{"formula": "GdSbO2Br2", "sg": "P4mm", "xc": "r²SCAN+rVV10", "first-neighbor distance r(Sb–O) [angstrom]": 2.23, "first-neighbor distance r(Gd–O) [angstrom]": 2.29, "first-neighbor distance r(Gd–Br) [angstrom]": 3.09, "first-neighbor distance r(Sb–Br) [angstrom]": 3.18}